Computed values

formula; symmetry; case; functional; remark; result
Mo5Al3; Imm2; -; PET-OMAD-S (machine-learned potential); -; formation energy -0.04 eV atom⁻¹
NbSn2; I4/mcm; -; TM; doubtful: it includes the strain energy of another functional's geometry; formation energy -0.27 eV atom⁻¹
GaB3N2P2; -; two-dimensional crystal, -1% uniaxial strain in its plane, at right angles to a shortest lattice vector; HSE06 hybrid DFT; -; "a-axis length 3.061 Å; lattice constant b 5.197 Å; mean NN distance 1.612 Å; thickness between the outermost atoms 3.414 Å; min. N–1NN distance 1.376 Å; distance from nitrogen to the furthest atom in its first coordination sphere 1.418 Å"
CuHg2InS4; Cm; -3.6% biaxial strain in the (100) plane; N12; -; "E_strain 20.84 meV/atom; average in-plane normal stress (+ tensile, − compressive) -3.868 GPa"
Y2ZnIn; Amm2; -; PET-MAD-S 1.6 (machine-learned potential); -; "G_H 28.07 GPa; Hill-averaged Young's modulus 72.62 GPa; ΔE relative to P4/mmm 21.48 meV/atom; Poisson's ratio from the Hill-averaged bulk and shear moduli 0.293; longitudinal wave velocity of the polycrystalline aggregate 4.085 km s⁻¹; polycrystalline transverse sound velocity 2.209 km s⁻¹"
Al3Ga2In2P7; R3m; -; DFT (PBEsol); -; "optical absorption threshold at 10 per micron 2.436 eV; reflectance R at λ = 589 nm 34.09 %; index of refraction n for 589 nm light 3.799; 589 nm extinction coefficient 0.163; index of refraction n for 193 nm light 1.201; 193 nm extinction coefficient 2.720"
Ge3SeTe2; Pmmn; +1% biaxial strain in the (100) plane; DFT (PBEsol); -; atomic volume 24.8 Å^3/atom
Ti5TaSiC3; P3m1; -; revTPSS; -; average DOS within approximately ±0.2 eV of the Fermi level 0.674 states/eV per atom